DFT results

F-43m SiGe(110) on P213 OsSi(110); r2SCAN+rVV10 with HSE06 band edges; VBO (SiGe − OsSi): -0.254 eV; CBO (SiGe − OsSi): -0.0396 eV
cubic CaF2(110)/monoclinic PbTi3O7(100) heterojunction, fit 3; r2SCAN+rVV10 with HSE06 band edges; VBO (CaF2 − PbTi3O7): -3.67 eV; CBO (CaF2 − PbTi3O7): 2.54 eV
P42/mnm SnO2(101) on C2/m Ga2O3(100); r2SCAN+rVV10 with HSE06 band edges; VBO (SnO2 − Ga2O3): 0.222 eV; CBO (SnO2 − Ga2O3): -1.09 eV
cubic SrF2(110)/tetragonal LaCuOS(102) heterojunction; r2SCAN+rVV10 with HSE06 band edges; VBO (SrF2 − LaCuOS): -5.30 eV; CBO (SrF2 − LaCuOS): 0.913 eV
Fm-3m NaCl(100) on Immm Rb2PtS2(001); r2SCAN+rVV10 with HSE06 band edges; VBO (NaCl − Rb2PtS2): -4.75 eV; CBO (NaCl − Rb2PtS2): -0.471 eV
cubic CaF2(110)/rhombohedral CdCN2(11-20) heterojunction; r2SCAN+rVV10 with HSE06 band edges; VBO (CaF2 − CdCN2): -4.12 eV; CBO (CaF2 − CdCN2): 1.78 eV
cubic NaBr(100)/rhombohedral Sb2Te2Se(0001) heterojunction; r2SCAN+rVV10 with HSE06 band edges; VBO (NaBr − Sb2Te2Se): -2.10 eV; CBO (NaBr − Sb2Te2Se): 3.03 eV
tetragonal LuVO4(100)/InSe(0001) [P6_3/mmc] heterojunction; r2SCAN+rVV10 with HSE06 band edges; VBO (LuVO4 − InSe): -3.15 eV; CBO (LuVO4 − InSe): 0.150 eV
Fm-3m Li3Sb(110) on P213 OsSi(110); r2SCAN+rVV10 with HSE06 band edges; VBO (Li3Sb − OsSi): -0.601 eV; CBO (Li3Sb − OsSi): -0.367 eV
cubic RbF(100)/orthorhombic SiS2(010) heterojunction; r2SCAN+rVV10 with HSE06 band edges; VBO (RbF − SiS2): -0.782 eV; CBO (RbF − SiS2): 3.08 eV
C2221 BaNb2O6(010) on Fd-3m La2Hf2O7(110); r2SCAN+rVV10 with HSE06 band edges; VBO (BaNb2O6 − La2Hf2O7): -0.291 eV; CBO (BaNb2O6 − La2Hf2O7): -1.85 eV
cubic NaCl(110)/orthorhombic GeSe(001) heterojunction, fit 2; r2SCAN+rVV10 with HSE06 band edges; VBO (NaCl − GeSe): -3.02 eV; CBO (NaCl − GeSe): 2.34 eV